tetragonal InAg₃Ga₄S₈ (space group P4/m, #83) | r2SCAN | cell volume per atom 21 Å3/atom
tetragonal Ba₂ScTaO₆ (space group P4/mmm, #123) | r2SCAN+D3(BJ)-ATM | cell volume per atom 14 Å3/atom